Simulation summary

Compound	Space group	System	Functional	Remark	300 K Seebeck coefficient when doped to 1e+18 carriers per cubic centimeter [μV/K]	300 K Seebeck coefficient when doped to 1e+19 carriers per cubic centimeter [μV/K]	300 K Seebeck coefficient when doped to 1e+20 carriers per cubic centimeter [μV/K]	300 K Seebeck coefficient when doped to 1e+21 carriers per cubic centimeter [μV/K]
Ca3WO6	P21/c	holes	r2SCAN + spin-orbit coupling	The holes are so heavy that they may hop rather than move in bands, which the calculation assumes	780	581	384	191